{"compound": "baddeleyite-type HfO2", "system": "Ta–N complex (Ta_Hf–N_i)", "method": "DFT-r2SCAN", "remark": "Ta_Hf–N_i can rearrange into a lower defect; N_i can rearrange into a lower defect", "binding energy (isolated defects minus complex) for (Ta_Hf–N_i)^4+ from Ta_Hf^+ + N_i^3+ [eV]": -0.41, "binding energy (isolated defects minus complex) for (Ta_Hf–N_i)^3+ from Ta_Hf^+ + N_i^2+ [eV]": -0.37, "binding energy (isolated defects minus complex) for (Ta_Hf–N_i)^2+ from Ta_Hf^+ + N_i^+ [eV]": -0.18, "binding energy (isolated defects minus complex) for (Ta_Hf–N_i)^0 from Ta_Hf^+ + N_i^- [eV]": 0.49}
{"compound": "ordered Hf0.5Zr0.5O2", "space_group": "No. 7", "system": "La–Si complex (La_Zr–Si_Hf), ordered alloy structure", "method": "DFT-HSE06", "remark": "some electrons of Si_Hf(-2) may be the host's own", "binding energy (isolated defects minus complex) for EF at the CBM [eV]": -0.48}
{"compound": "monoclinic ZrO2", "system": "Ti–vacancy complex (Ti_Zr–V_Zr)", "method": "PBE0", "remark": "Ti_Zr–v_Zr can rearrange into a lower defect; v_Zr can rearrange into a lower defect", "binding energy (isolated defects minus complex) for (Ti_Zr–V_Zr)^4- from Ti_Zr^0 + V_Zr^4- [eV]": 0.61}
{"compound": "quartz (SiO2)", "space_group": "No. 154", "system": "vacancy–Li complex (V_Si–Li_i)", "method": "DFT-HSE06", "remark": "the atom fills the vacancy; v_Si–Li_i(-3) may not be converged; v_Si(-4) may not be converged; the host may rearrange around Li_i(-1)", "binding energy (isolated defects minus complex) for EF at the CBM [eV]": 3.75}